DFT results

| compound | space group | theory | remark | energy of mixing from CdGa4P4S and CdGa4P4Se in the R3m structure [meV/atom] |
|---|---|---|---|---|
| monoclinic ordered CdGa4P4Se0.5S0.5 | #6 | GAM | doubtful: it includes the strain energy of another functional's geometry | 0.353 |